DFT results

Formula, Symmetry, Functional, Computed widest gap near the Fermi level [eV], Computed gap between filled and empty levels [eV]
AgZn₂GaO₄, I4̄2m, r2SCAN, 0.477, 0.477